Computed values

Calculations on Ga₃Pt₄NiLa₂ (P4̄m2) with DFT (r2SCAN) yield a colour CIELAB (L*) of 79, a colour CIELAB (a*) of 3, a colour CIELAB (b*) of 10 and a colour CIELAB (C*) of 10.